BiSnSbS₄, two-dimensional (2D) nanosheet / WC (remark: doubtful) / electron affinity: 5.26 eV
YNi₂B₂C (space group I4/mmm), (001) biaxial strain, ε = -2% / DFT (PBE) / out-of-plane strain normal to (001): 1.945 %
WMoSeTe3 (space group P3m1) / rev-vdW-DF2 (remark: doubtful) / m_h* (harmonic average over directions): 1.514 m0
spinel Co₃O₄ / optB88-vdW (remark: not the ground state) / total magnetic moment per atom: 0.43 μB/atom
LaBi₂AlO₆ (space group R3), at 7.5 GPa / r2SCAN meta-GGA / calculated band gap E_g: 3.16 eV
Ga₃AlPAs₃ (space group Cm) / HSE06@PBE / calculated lowest direct bandgap: 1.412 eV
Cd5S4Te (space group R3m), +0.75% uniaxial strain along [0001] / SevenNet-0 (machine-learned potential) / cell volume per atom: 28.1 A^3/atom
CdSnN2 (space group P-4m2) / DFT (PBE) / ρ_calc: 6.689 g/cm3 / mean nearest-neighbour distance: 2.148 Å / lattice constant a: 3.489 Å / c lattice constant: 5.283 Å / mean distance between the cadmium site and the 4 closest atoms: 2.277 Å